DFT results

According to HSE06+D3, a 2D slab of BSe (Fmm2) (2L) (remark: doubtful: the cell may not be fully relaxed) has an out-of-plane distance between the outermost atoms of 10.76 Å and an average interlayer distance d of 7.196 Å.

According to r2SCAN meta-GGA, a substitutional Ti impurity at the Zr site (Ti_{Zr}) (14-fold site) in Zr3Pt5 (P4/mmm) (site fraction 1/12) has a cell parameter a of 3.485 Å, a cell parameter along the c axis of 11.60 Å, an average nearest-neighbor distance at the 14-coordinate dopant site of 3.010 Å and a change in average atomic volume of -1.002 %.